crystal & space group & case & functional & remark & result \\
\hline
TaAu₂Cu & P4/mmm, No. 123 & - & r²SCAN & - & volume 15.9 Å³/atom \\
Fe₂S₃N & Pm, No. 6 & - & MACE-MPA-0 (machine-learned potential) & - & shear modulus (Hill average) 95.51 GPa; Young's modulus (Hill average) 240.2 GPa; highest zone-centre vibration of the computed cell 435.5 cm⁻¹; energy of mixing from FeN2 and FeS2 in the Pnnm structure 255.8 meV/atom; Poisson's ratio (Hill average) 0.257; longitudinal speed of sound in a polycrystal 7.575 km/s \\
AuIn3 & Pmmn & - & r²SCAN & - & formation energy -0.15 eV/atom \\
MnAl6 & Cmcm & Ni substituting for Al (site 1 of 3), 1 in 24 & r²SCAN & - & lattice constant a 7.464 Å; lattice constant b 6.388 Å; lattice constant c 8.664 Å; mean distance from the doped site to its 11 nearest neighbours 2.629 Å; change in volume per atom -1.283 % \\
Ba2CdSb2 & Cmc21 & neutral Ba interstitial, 30-atom cell, from the pure elements & HSE & doubtful: it includes the strain energy of another functional's geometry & formation energy 1.27 eV \\
Ti₃GaO & Cmcm, No. 63 & Zr_{Ti} (site 2 of 2), 1 in 18 & GGA-PBEsol & - & substitution energy 0.35 eV \\
InAl2NAs2 & Cm & S substituting for N, 1 in 6 & HSE & - & substitution energy -0.73 eV \\
NbRu₂Fe & P4/mmm, No. 123 & neutral V_{Ru}, 32-atom cell, from the pure elements & GGA-PBEsol & - & formation energy 1.83 eV \\
Ag₃Al₄ & R-3m, No. 166 & (0001) facet, 15.2 Å film & GGA-PBEsol & - & work function 4.73 eV \\
Fr₂PoCl₄Br₂ & I4/mmm, No. 139 & (101) facet, 12.4 Å film & HSE12 & doubtful: it includes the strain energy of another functional's geometry & surface energy 0.05 J/m2 \\
TiMoSiGe & Pmm2 & - & GGA-PBEsol & - & density of states within about 0.4 eV of the Fermi level 0.598 states/eV per atom \\
TlMnAsI6 & P312 & (11-20) surface, 14.6 Å film & GGA-PBEsol & - & electron affinity 4.24 eV \\
Mg4CuGa & C2/c & (001) surface, 9.5 Å film & SG4 & - & density of states within about 0.2 eV of the Fermi level 0.428 states/eV per atom \\
MgCd2SSe2 & Imm2 & - & GGA-PBEsol & - & formation energy -0.82 eV/atom \\
Nb₉Ni₂Pt₁₆ & C2/m, No. 12 & far pair & r²SCAN+SOC & - & density of states within about 0.4 eV of the Fermi level 0.576 states/eV per atom \\
Sc3AsTe3 & P21/m & neutral Sc vacancy (next to 1 As and 5 Te), 28-atom cell, from the pure elements & vdW-DF2 & doubtful: it includes the strain energy of another functional's geometry & formation energy 4.01 eV \\